Computed values

monoclinic ordered Cd₀.₇₅Zn₀.₂₅Se₀.₇₅Te₀.₂₅ [Pm] ((010) biaxial strain, ε = -1.6%) was studied in GGA-PBEsol, where its computed Eg (direct) equals 0.674 eV.